{"formula": "PtAg3", "sg": "Pm-3m", "case": "(111) surface, 4.6 Å film", "xc": "DFT (PBE)", "remark": "doubtful", "density of states within about 0.2 eV of the Fermi level [states/eV per atom]": 0.360}